Simulation summary

(100)-oriented SrMgZn2F8 surface in Cmmm, No. 65, film thickness 10.1 Å by r2SCAN+D3(BJ) → surface energy 0.8 J m⁻²
(010)-oriented Cd4HgSeTe4 surface in Cm, No. 8, film thickness 6.8 Å by DFT-PBEsol → surface energy 0.3 J m⁻²
(001)-oriented Au5In2 surface in C2/c, No. 15, film thickness 3.8 Å by DFT-r2SCAN (remark: doubtful: it includes the strain energy of another functional's geometry) → surface energy 0.7 J m⁻²
(10-10)-oriented MnCoGe surface in P63/mmc, No. 194, film thickness 13.9 Å by PET-OMat-S (machine-learned potential) → surface energy 1.8 J m⁻²
(101)-oriented HfTaC2 surface in P4/nmm, No. 129, film thickness 9.0 Å by DFT-r2SCAN → surface energy 3.9 J m⁻²
(100)-oriented HfTaN surface in P4/nmm, No. 129, film thickness 4.9 Å by MACE-MPA-0 (machine-learned potential) → surface energy 2.3 J m⁻²
(100)-oriented MgCdS2 surface in Pna21, No. 33, film thickness 3.5 Å by DFT-r2SCAN → surface energy 0.4 J m⁻²
(11-20)-oriented Sc2N surface in P63mc, No. 186, film thickness 8.0 Å by r2SCAN+D3(BJ) (remark: doubtful: the cells may differ in a second way, such as a distortion that only some of them made, so their differences needn't come from the stated change) → surface energy 2.0 J m⁻²